B3LYP-D4/C-PCM run on second transition state (TS2) on the pathway in which HF₂⁻ attacks Ga(OH)₂(H₂O)-PH₂ (a cluster representing GaP) in water and breaks its Ga–P bond, 3 further explicit waters, etchant at 1 mol/L, a path on which the metal first binds the new group; at this point: H transfer finished: distance between the central Ga and the leaving P = 2.364 angstrom, imaginary frequency magnitude = 655 cm-1
B3LYP-D4/C-PCM run on the second transition state in the aqueous cleavage of the Ga-P bond of Ga(OH)2(H2O)-PH2 (a cluster model of GaP) by OH⁻, 4 further explicit waters, etchant at 1 mol/L, hydrolysis; at this point: H transfer finished: distance between the central Ga and the leaving P = 4.048 angstrom, imaginary frequency magnitude = 801 cm-1
B3LYP-D4/C-PCM run on 1st intermediate of aq. Ga-P cleavage by HCl (Ga(OH)₂(H₂O)-PH₂, cluster model for GaP), 3 further explicit waters, etchant at 1 mol/L, its parts already together, a path on which the metal first binds the new group; at this point: with the bond whole and a new group other than water on the metal finished: distance between the central Ga and the leaving P = 2.331 angstrom, d(Ga–Cl) of the new bond = 2.245 angstrom, new bond–leaving group bond angle = 116 deg
B3LYP-D4/C-PCM run on the third transition state in the aqueous cleavage of the Ga-P bond of GaCl2(H2O)-PH2 (a cluster model of GaP) by H3PO4, 3 further explicit waters, etchant at 1 mol/L, a path on which the metal first binds the new group; at this point: Ga-P breaks finished: distance between the central Ga and the leaving P = 3.061 angstrom, imaginary frequency magnitude = 77 cm-1